compound & symmetry & theory & computed smallest valence-to-conduction band gap at the same k-point [eV] & median photon energy hν for optical transitions [eV] \\
\hline
CdMg3O4 & Pmm2 & HSE03 & 3.060 & 9.688 \\